First-principles data

With PBEsol, we obtain for SnIn₂ (C2/m, no. 12) an enthalpy of formation of 0.00 eV atom⁻¹.